compound & system & theory & remark & adsorption energy for molecular (undissociated) adsorption, negative if favourable [eV] \\
\hline
bare a-HfO$_{2}$ & methoxo(methyl)bis(methylcyclopentadienyl)hafnium adsorbed, cell footprint 1.19 nm² & ωB97M-V//r²SCAN+rVV10 & not checked against measurements; crowded by its periodic images; one patch of a glass that a learned potential made; the adsorbed molecule has a nearly broken bond & -3.09 \\
clean (100)-oriented TiN surface & hydridodimethylaluminium adsorbed on a full inhibitor layer of butanethiol (bound by BuSH → C4H9S* + ½ H2; 5.6 per nm²), less one molecule per cell,, cell footprint 1.78 nm² & rev-vdW-DF2//r²SCAN+rVV10 & not checked against measurements; the reference layer relaxed to a lower form & -0.90 \\
bare Ru(0001) surface & (1,3-cyclohexadiene)(methylcyclopentadienyl)iridium adsorbed, cell footprint 1.01 nm² & RPBE//r²SCAN+rVV10 & not checked against measurements; crowded by its periodic images; the adsorbed molecule has a nearly broken bond & 0.13 \\
bare W(110) surface & WOCl4 adsorbed on a full inhibitor layer of aniline (bound by aniline → C6H6N* + ½ H2; 2.7 per nm²), cell footprint 1.48 nm² & optB88-vdW//r²SCAN+rVV10 & not checked against measurements; the adsorbed precursor is ionized, so this holds only at about one per cell & -1.89 \\
bare Cu(111) & dimethylbis(methylcyclopentadienyl)hafnium adsorbed on a full inhibitor layer of aniline (bound by aniline → C6H6N* + ½ H2; 5.4 per nm²), less one molecule per cell,, 1.48 nm² cell & r²SCAN+rVV10 & not checked against measurements & -0.69 \\
α-cristobalite SiO$_{2}$(101) surface with 4.9 Cl atoms per nm² & MoOCl4 adsorbed, cell footprint 1.63 nm² & r²SCAN+rVV10 & not checked against measurements & -0.49 \\